When BaPt2GeBi (space group P21/m) is calculated with r2SCAN, the unscreened free-electron (Drude) plasma energy is 3.61 eV, the smallest principal Drude plasma energy ħω_p is 2.53 eV, the lowest plasmon energy is 12.15 eV, the solar absorptance of an opaque sample is 45 %, the luminous transmittance of a 10 nm thick film is 28 % and the width of the hyperbolic region is 0.00 eV.